Simulation summary

| Formula | Space group | Functional | n(Y 4d) per atom summed over filled states | Occupied Y 4d band center relative to the Fermi level [eV] | n(Si 3p) per atom summed over filled states | Occupied Si 3p band center relative to the Fermi level [eV] | n(C 2p) per atom summed over filled states | Occupied C 2p band center relative to the Fermi level [eV] |
|---|---|---|---|---|---|---|---|---|
| Y15Si9C | P63mc | DFT-r2SCAN | 2.0 | -2.10 | 3.2 | -2.08 | 3.3 | -2.10 |